Computed values

DFT-LDA predicts that Cs3Au2I [Immm] (remark: doubtful: it includes the strain energy of another functional's geometry) has a ΔEf of -0.6 eV per atom.
BLYP predicts that MgCdZn2S4 [P-42m] (remark: doubtful: it includes the strain energy of another functional's geometry) has a ΔEf of -1.0 eV per atom.